Simulation summary

[DFT-PBEsol] gallium(III) nitride, substitutional La impurity at the Ga site, net charge: +1, unpaired electrons: 1 (remark: rough, as its electronic state depends on the k-points): nearest-neighbor La–N distance = 2.26 Å, La–N distance (2nd to 3rd nearest N atoms) = 2.26 Å, interatomic distance r(La–N) to the 4th closest N atom = 2.29 Å